Computed values

Co$_3$Cu$_{13}$InMg$_6$O$_{26}$Sb$_3$ in #146 by r2SCAN+U => total magnetic moment per atom 0.00 μ_B/atom
Al$_2$As$_2$GeSi in #156 by r²SCAN => total magnetic moment per atom 0.00 μ_B/atom
Gd$_3$NiSb$_3$ in #44 by r²SCAN => total magnetic moment per atom 0.00 μ_B/atom
Be$_2$Ir in #139 by rev-vdW-DF2 => total magnetic moment per atom 0.00 μ_B/atom
Mg$_8$N$_{16}$Sn$_7$Ti in #166 by r²SCAN => total magnetic moment per atom 0.00 μ_B/atom
Cu$_3$K$_3$P$_2$ in #166 by r2SCAN+rVV10 => total magnetic moment per atom 0.00 μ_B/atom
MgCdTe4 in R-3 by r2SCAN+rVV10 => total magnetic moment per atom 0.00 μ_B/atom
NaAgPa2N4 in P-3m1 by HSE06 => total magnetic moment per atom 0.00 μ_B/atom
BaCu$_2$O$_4$ in #69 by r2SCAN+rVV10 => total magnetic moment per atom 0.00 μ_B/atom
Th3P4-type As$_4$Th$_3$ by r²SCAN => total magnetic moment per atom 0.00 μ_B/atom
GaMnY in #62 by r²SCAN => total magnetic moment per atom 0.00 μ_B/atom
Cu$_6$Na$_4$O$_5$ in #159 by r2SCAN+U => total magnetic moment per atom 0.00 μ_B/atom
O$_3$SnZr in #148 by HSE06+D3 => total magnetic moment per atom 0.00 μ_B/atom
CMgN$_2$ in #122 by HSE06 => total magnetic moment per atom 0.00 μ_B/atom
KCo2As2 in I4/mmm by r²SCAN => total magnetic moment per atom 0.00 μ_B/atom
AsInIr in #216 by r²SCAN => total magnetic moment per atom 0.00 μ_B/atom
GePb$_2$SnTe$_4$ in #8 by r2SCAN+rVV10 => total magnetic moment per atom 0.00 μ_B/atom
Ac4IrCTeI in P3m1 by r²SCAN => total magnetic moment per atom 0.00 μ_B/atom
AsIn in #160 by r2SCAN+rVV10 => total magnetic moment per atom 0.00 μ_B/atom
Ag$_2$BaGeS$_4$ in #121 by r²SCAN => total magnetic moment per atom 0.00 μ_B/atom
MnPRb in #129 by r2SCAN+rVV10 => total magnetic moment per atom 0.00 μ_B/atom
GeO$_6$Si$_2$ in #15 by r²SCAN => total magnetic moment per atom 0.00 μ_B/atom
Tb3PS2 in Immm by PBEsol (remark: 4f moments left out) => total magnetic moment per atom 0.00 μ_B/atom
BiNi2Au5O12 in Cm by r2SCAN+U (remark: the magnetic order is undecided) => total magnetic moment per atom 0.10 μ_B/atom